First-principles data

formula	space group	case	functional	N(E) within ~0.2 eV of EF [states/eV per atom]	avg. Fermi velocity vF [10⁵ m/s]
Cr2 Zn1	I4/mmm, No. 139	lattice fixed to that of Cr2Al	mBEEF	0.716	2.554